Calculated properties

r²SCAN+rVV10 gives ScPd3 (100) (Pm-3m) on top of GaN (100) (F-43m), lattice match 2 (remark: this method failed a lab check: work of separation) an interfacial work of separation of 3.99 J/m².
DFT (r2SCAN) predicts that Re2Sc [P63/mmc, #194] has a heat of formation of -0.38 eV/atom.
DFT (r2SCAN) gives Sr3Pt on amorphous Al2O3 (remark: a learned potential made the glass) a separated-electrode WF of 2.56 eV.
r²SCAN+rVV10 predicts that a PtSSe/WSSe van der Waals heterostructure has an interlayer binding energy of 16.2 meV/Å^2, an interlayer distance of 3.55 Å and a dipole-induced potential step at the interface of 0.0699 eV.
r²SCAN+rVV10 gives Fm-3m NaCl(100) on Fm-3m MgSe(100), fit 2 an interfacial work of separation of 0.235 J/m², a shortest interatomic distance across the interface of 2.69 Å and an interfacial dipole shift of -0.283 eV.
r²SCAN+rVV10 predicts that Re (0001) in contact with ZnWO4 (010) has an interfacial distance of 2.01 Å.
r²SCAN+rVV10 gives Co (0001) (P63/mmc) on top of ScB12 (111) (Fm-3m) a shortest interatomic distance across the interface of 2.03 Å.
r²SCAN+rVV10 gives Cu (111) (Fm-3m) on top of CrO2 (101) (P42/mnm) an interfacial work of separation of 2.12 J/m², a shortest interatomic distance across the interface of 1.95 Å and a ΔΦ (Cu relative to CrO2) of -1.20 eV.